With r²SCAN, we obtain for monoclinic CaZn$_{11}$Al (C2/m) an absorption of a small sphere in water (400 to 700 nm) of 7.6 μm²/μm³ and an absorption of a small sphere in water (700 to 1350 nm) of 2.6 μm²/μm³. With r²SCAN, we obtain for tetragonal Ca$_{2}$Cu$_{4}$AuAs$_{3}$ (P$\bar{4}$m2) an absorption of a small sphere in water (400 to 700 nm) of 18 μm²/μm³ and an absorption of a small sphere in water (700 to 1350 nm) of 7.3 μm²/μm³. With r2SCAN+rVV10, we obtain for monoclinic BaNiGa (C2/m) an absorption of a small sphere in water (400 to 700 nm) of 26 μm²/μm³ and an absorption of a small sphere in water (700 to 1350 nm) of 7.6 μm²/μm³. With r²SCAN, we obtain for orthorhombic LiEu$_{2}$Ge$_{3}$ (Pnnm) an absorption of a small sphere in water (400 to 700 nm) of 12 μm²/μm³ and an absorption of a small sphere in water (700 to 1350 nm) of 6.1 μm²/μm³. Calculations on orthorhombic Ba$_{2}$Ag$_{3}$Ge (Pmm2) with r²SCAN yield an absorption of a small sphere in water (400 to 700 nm) of 29 μm²/μm³ and an absorption of a small sphere in water (700 to 1350 nm) of 6.1 μm²/μm³. Calculations on orthorhombic Th$_{2}$NiB$_{10}$ (Pbam) with r²SCAN yield an absorption of a small sphere in water (400 to 700 nm) of 17 μm²/μm³ and an absorption of a small sphere in water (700 to 1350 nm) of 8.0 μm²/μm³. Calculations on tetragonal CaCuAgSi$_{2}$ (I$\bar{4}$m2) with r²SCAN yield an absorption of a small sphere in water (400 to 700 nm) of 18 μm²/μm³ and an absorption of a small sphere in water (700 to 1350 nm) of 10 μm²/μm³. With r²SCAN, we obtain for orthorhombic Sr$_{2}$RhPdAl$_{4}$ (Amm2) an absorption of a small sphere in water (400 to 700 nm) of 30 μm²/μm³ and an absorption of a small sphere in water (700 to 1350 nm) of 6.4 μm²/μm³. With r²SCAN, we obtain for ZrMnIr2 (P4/mmm) an absorption of a small sphere in water (400 to 700 nm) of 8.1 μm²/μm³ and an absorption of a small sphere in water (700 to 1350 nm) of 4.1 μm²/μm³. With r²SCAN, we obtain for tetragonal Cu$_{4}$Sb (I4/m) an absorption of a small sphere in water (400 to 700 nm) of 18 μm²/μm³ and an absorption of a small sphere in water (700 to 1350 nm) of 4.0 μm²/μm³. Calculations on rhombohedral Sc$_{4}$Rh$_{2}$PtZn (R$\bar{3}$m) with r²SCAN yield an absorption of a small sphere in water (400 to 700 nm) of 24 μm²/μm³ and an absorption of a small sphere in water (700 to 1350 nm) of 6.1 μm²/μm³. With r2SCAN+rVV10, we obtain for SrInBi (Pnma) an absorption of a small sphere in water (400 to 700 nm) of 11 μm²/μm³ and an absorption of a small sphere in water (700 to 1350 nm) of 4.1 μm²/μm³. Calculations on La2Pd2In (Immm) with r²SCAN yield an absorption of a small sphere in water (400 to 700 nm) of 21 μm²/μm³ and an absorption of a small sphere in water (700 to 1350 nm) of 5.6 μm²/μm³. Calculations on tetragonal Ca$_{4}$PdZn (P4/mmm) with r²SCAN yield an absorption of a small sphere in water (400 to 700 nm) of 54 μm²/μm³ and an absorption of a small sphere in water (700 to 1350 nm) of 5.5 μm²/μm³. Calculations on tetragonal ScMn$_{4}$Al$_{8}$ (I4/mmm) with r²SCAN yield an absorption of a small sphere in water (400 to 700 nm) of 15 μm²/μm³ and an absorption of a small sphere in water (700 to 1350 nm) of 4.4 μm²/μm³. With r²SCAN, we obtain for cubic MnFeRuGe (F$\bar{4}$3m) an absorption of a small sphere in water (400 to 700 nm) of 10 μm²/μm³ and an absorption of a small sphere in water (700 to 1350 nm) of 5.1 μm²/μm³. Calculations on monoclinic SrGa$_{2}$Al$_{3}$ (C2/m) with r²SCAN yield an absorption of a small sphere in water (400 to 700 nm) of 9.2 μm²/μm³ and an absorption of a small sphere in water (700 to 1350 nm) of 3.3 μm²/μm³. With r²SCAN, we obtain for rhombohedral Mg$_{12}$InGa$_{6}$ (R$\bar{3}$) an absorption of a small sphere in water (400 to 700 nm) of 5.5 μm²/μm³ and an absorption of a small sphere in water (700 to 1350 nm) of 1.6 μm²/μm³. Calculations on orthorhombic CuAu$_{8}$Si$_{2}$ (Immm) with r²SCAN yield an absorption of a small sphere in water (400 to 700 nm) of 19 μm²/μm³ and an absorption of a small sphere in water (700 to 1350 nm) of 3.7 μm²/μm³. Calculations on hexagonal Ca$_{3}$IrIn$_{3}$Sn$_{2}$ (P$\bar{6}$2m) with r²SCAN yield an absorption of a small sphere in water (400 to 700 nm) of 16 μm²/μm³ and an absorption of a small sphere in water (700 to 1350 nm) of 4.7 μm²/μm³. Calculations on tetragonal AgSn$_{2}$Bi (P4/mmm) with r2SCAN+rVV10 yield an absorption of a small sphere in water (400 to 700 nm) of 8.1 μm²/μm³ and an absorption of a small sphere in water (700 to 1350 nm) of 1.8 μm²/μm³. With r²SCAN, we obtain for tetragonal LaNi$_{2}$Cu$_{9}$ (I4$_{1}$/amd) an absorption of a small sphere in water (400 to 700 nm) of 17 μm²/μm³ and an absorption of a small sphere in water (700 to 1350 nm) of 4.8 μm²/μm³. Calculations on orthorhombic La$_{3}$Si$_{4}$ (Cmcm) with r²SCAN yield an absorption of a small sphere in water (400 to 700 nm) of 14 μm²/μm³ and an absorption of a small sphere in water (700 to 1350 nm) of 3.7 μm²/μm³. Calculations on Rb2Zn5Sb4 (Cmcm) with r2SCAN+rVV10 yield an absorption of a small sphere in water (400 to 700 nm) of 7.9 μm²/μm³ and an absorption of a small sphere in water (700 to 1350 nm) of 1.9 μm²/μm³. With r²SCAN, we obtain for RhIn5 (I4/mcm) an absorption of a small sphere in water (400 to 700 nm) of 11 μm²/μm³ and an absorption of a small sphere in water (700 to 1350 nm) of 3.8 μm²/μm³. With r²SCAN, we obtain for cubic ZrNiIrSn (F$\bar{4}$3m) an absorption of a small sphere in water (400 to 700 nm) of 9.9 μm²/μm³ and an absorption of a small sphere in water (700 to 1350 nm) of 5.7 μm²/μm³. Calculations on tetragonal Mg$_{2}$CoAuN (P4/mmm) with r²SCAN yield an absorption of a small sphere in water (400 to 700 nm) of 18 μm²/μm³ and an absorption of a small sphere in water (700 to 1350 nm) of 4.0 μm²/μm³. Calculations on monoclinic La$_{3}$Ge$_{2}$Si$_{4}$ (C2/m) with r²SCAN yield an absorption of a small sphere in water (400 to 700 nm) of 17 μm²/μm³ and an absorption of a small sphere in water (700 to 1350 nm) of 4.9 μm²/μm³. Calculations on MgHf4Te8 (R-3m) with r2SCAN+rVV10 yield an absorption of a small sphere in water (400 to 700 nm) of 16 μm²/μm³ and an absorption of a small sphere in water (700 to 1350 nm) of 4.6 μm²/μm³. Calculations on monoclinic Ca$_{3}$Mg$_{2}$Ga$_{4}$ (C2/m) with r²SCAN yield an absorption of a small sphere in water (400 to 700 nm) of 20 μm²/μm³ and an absorption of a small sphere in water (700 to 1350 nm) of 5.9 μm²/μm³. Calculations on orthorhombic Ca$_{3}$Rh$_{2}$Ga$_{9}$ (Immm) with r²SCAN yield an absorption of a small sphere in water (400 to 700 nm) of 15 μm²/μm³ and an absorption of a small sphere in water (700 to 1350 nm) of 5.0 μm²/μm³. With r²SCAN, we obtain for Mo5C2 (C2/c) an absorption of a small sphere in water (400 to 700 nm) of 9.6 μm²/μm³ and an absorption of a small sphere in water (700 to 1350 nm) of 3.9 μm²/μm³.